Computed values

DFT (LDA) gives an atomically thin sheet of ordered InTa$_{0.5}$Nb$_{0.5}$P$_{2}$Cl$_{2}$ (remark: doubtful) an ionization energy of 6.35 eV.

hybrid DFT (HSE06) gives an atomically thin sheet of molybdenum diselenide an ionization energy of 5.73 eV.

PBE0@PBE predicts that an atomically thin sheet of ordered In$_{0.5}$Ga$_{0.5}$S$_{0.5}$Se$_{0.5}$ (-0.5% biaxial strain in its plane) (remark: doubtful) has an ionization energy of 6.84 eV.

DFT (r2SCAN) predicts that an atomically thin sheet of SnHfS$_{2}$Se$_{2}$ (+1.5% uniaxial strain along a shortest lattice vector) (remark: doubtful) has an ionization energy of 6.35 eV.